tetragonal HfRuGa₅ (P4/mmm), neutral carbon interstitial, 28-atom cell
functional: DFT (LDA)
electronic density of states near the Fermi level (within about 0.4 eV): 0.360 states/eV per atom

orthorhombic La₂Pd₄ZnAl₃ (C222), neutral lanthanum vacancy, 30-atom cell
functional: DFT-HSE06
electronic density of states near the Fermi level (within about 0.4 eV): 0.529 states/eV per atom